{"formula": "zirconium titanate (ZrTiO4)", "sg": "C2", "case": "+3% biaxial strain in the (001) plane", "xc": "MS-PBEl", "strain-induced change in total energy [meV atom⁻¹]": 14.97, "avg. in-plane stress (+ = tension) [GPa]": 5.774}
{"formula": "Cd4S3Te", "sg": "Amm2", "xc": "r²SCAN", "theoretical lowest direct band-gap energy E_dir [eV]": 0.675}